First-principles data

| crystal | system | functional | remark | Hf-177 isotropic HFCC [MHz] | ¹⁷⁷Hf anisotropic hyperfine parameter b (A∥ = a + 2b) [MHz] |
|---|---|---|---|---|---|
| monoclinic HfO2 | Y–Si defect pair (Y(Hf)–Si(Hf)), charge 0, spin 1/2, about C1 symmetry, nucleus: Hf with 7 O at 2.05 to 2.23 Å, 2.16 Å from the atom with the most spin | DD-PBE0 on HSE06 geometries | a lower, rearranged state exists; the isotropic part lacks core polarization | -9.24 | -0.46 |